an extra Ag atom in amorphous Na2Si2O5, charge 0, mean over cells' lowest sites / PBEsol on r²SCAN geometries (remark: not checked against measurements; a learned potential made the glass) / solution energy relative to bulk Ag: 2.71 eV / E_sol (ref. free Ag atom): -0.38 eV
amorphous Si3N4 surface with 4.3 NH2 nm⁻² and 4.3 NH nm⁻², reaction N-H* + Hf(OtBu)4 → N-Hf(OtBu)3* + tBuOH (Hf(OtBu)4 = tetrakis(tert-butoxo)hafnium) at a full inhibitor layer of acetic acid (bound by AcOH + NH2* → C2H3O2* + NH3; 4.3 per nm²), less one molecule per cell,, 1.16 nm² slab cell, gas phase at 10 Pa / transition-state theory on optB88-vdW//r²SCAN+rVV10 (remark: not checked against measurements; crowded by its periodic images; its edge-sharing tetrahedra may be unusually reactive; one patch of a glass that a learned potential made; the slab has a lower form; with estimated vibrations) / log10 of the net rate per site in s⁻¹ at 150 °C, ignoring competing reactions: -15.7 / log10 of the net rate per site in s⁻¹ at 250 °C, ignoring competing reactions: -14.2 / log10 of the net rate per site in s⁻¹ at 350 °C, ignoring competing reactions: -13.1
NbRhP (space group Pnma), r2SCAN structure, axes b < a < c / PBEsol + Boltzmann transport with a constant relaxation time (remark: the same calculation in r2SCAN missed its lab check on Hall coefficients for a constant mean free path; a component's sign depends on the scattering that is assumed) / weak-field ordinary Hall coefficient at 295 K with the magnetic field along the a axis: -0.543 ×10⁻¹⁰ m³/C / ordinary Hall effect (OHE) coefficient in a weak b-axis magnetic field at 295 K (negative for electrons): -4.30 ×10⁻¹⁰ m³/C / weak-field ordinary Hall constant at 295 K for a c-axis field (positive if hole-like): 0.860 ×10⁻¹⁰ m³/C / ordinary RH at 295 K (low-field limit, directional average, negative if electron-like): -1.33 ×10⁻¹⁰ m³/C
Hf in place of one Si atom in the top plane of the Co/Si-terminated CoSi(100) surface / rev-vdW-DF2 (remark: this method missed its lab check on pure metals; the clean slab may be magnetic) / E_f(Hf_Si) with respect to solid Hf and Si: 0.15 eV
decomposition of surface-bound MoOCl4 to surface-bound MoOCl3 and Cl on Mo(110) with 10.7 coadsorbed Si atoms per nm², simulation cell of 1.12 nm² in the surface plane / RPBE//rev-vdW-DF2 (remark: the surface itself rearranges; an adsorbed state may be short-lived; it may split as it lands; a ligand has nearly left the adsorbed molecule) / forward barrier Ea,fwd, referenced to the adsorbed reactant: 0.28 eV
CH3CH2C_ad → CH3CHC_ad + H_ad on Al-terminated γ-TiAl (110) / rev-vdW-DF2 / length of the breaking C-H bond in the transition state: 1.53 Å / ν_imag of the transition state (magnitude, slab frozen): 996 cm^-1 / transition-state net Bader charge of the adsorbate: -2.07 e / ΔZPE‡ (forward): -0.16 eV
hexagonal SiC (4H, P6₃mc) containing 7.6×10²⁰ Ge atoms/cm³ in place of 1.56% of the C atoms, neutral dopants periodically arranged on quasi-cubic sites (4 Si neighbors, symmetry 3m), undoped lattice constants from r2SCAN, SOC omitted / LAK on r²SCAN geometries (remark: not checked against measurements; another form is close in energy, and other methods may prefer it) / conduction-band shift ΔEc relative to the undoped crystal, aligned at the host cores: -0.028 eV / conduction-band-edge spectral weight after doping: 80 % / CBM weight on Ge: 1.1 %
beta-Ga2O3 (space group C2/m, no. 12), tungsten-on-gallium substitution, Ga site with 6 O ligands, mean bond length 2.00 Å, net spin moment 2 μB when the charge is +1 and 3 μB when it is 0 / HISS / ΔQ (+1/0): 1.50 amu^½ Å / largest atomic displacement between the +1 and 0 charge states: 0.11 Å
amorphous HfO2 surface at a coverage of 6.7 OH per nm², surface Hf atom (bonded to 6 O, and to F of the adsorbate; 3.1 Å below the adsorbate-free surface's top heavy atom) beside reacted XeF2 (split into Xe (with no bond to the surface) and 2 × F (on Hf)), areal coverage of 0.84 per square nanometer / HSE06 ΔSCF on r²SCAN+rVV10 geometries (remark: its lab check passed, but had no case like this; one small patch, and a learned potential made the glass; its calibration, in a metal, may not carry over; other products may be lower; less sure for a transition metal in a compound) / Hf 4f7/2 core ionization energy (relative to the vacuum level of the surface with no adsorbate, calibrated using one experimental peak): 20.69 eV
A15 Nb3Os (space group Pm-3n, no. 223), at the r2SCAN equilibrium geometry / r²SCAN + Boltzmann transport with a constant relaxation time (remark: this method missed its lab check on Hall coefficients for a constant mean free path) / ordinary RH at 295 K (low-field limit, negative if electron-like): -0.022 ×10⁻¹⁰ m³/C
the gas-phase dissociative ionization e⁻ + In(OAc)2 → In(OAc) + OAc⁺ (rearranged) + 2 e⁻ / r²SCAN-D4//ωB97X-D3(BJ) (remark: not checked against measurements) / thermochemical reaction threshold ΔE(0 K): 10.05 eV
an O vacancy holding one H in amorphous In-Ga-Zn oxide (In:Ga:Zn = 1:4:1), charge +1, with H bonded to Ga at 1.60 Å, and 2.78 Å from the nearest O / r2SCAN (remark: a learned potential made the glass; this method's wavenumbers just missed their lab check) / largest harmonic wavenumber of the hydrogen vibrations: 1716 cm^-1 / net charge on H by Bader partitioning: -0.45 e